| Crystal | Case | Theory | Remark | Result |
|---|---|---|---|---|
| O vacancy near the interface of m-HfO2(001) on a-SiO2 | 2.6 Å into the monoclinic HfO2 from interface 2, at a site bonded to 4 Hf | HSE06 hybrid DFT | one site in one model; this method missed its lab check | isotropic Hf-177 hyperfine coupling constant of the atom with the largest spin density, charge state +1 58.3 MHz |
| clean Si(001)-2×1 | band of the wag of SiH2 bonded to two Si (mixed with the twist of SiH2 bonded to two Si; one mode per cell) at the reacting site after the step Si2H6(g) → Si2H5* + H* (at the two atoms of one dimer (bare Si and bare Si)), 2.4 nm² cell | r²SCAN+rVV10 | the product may have lower forms | harmonic frequency 647 1/cm |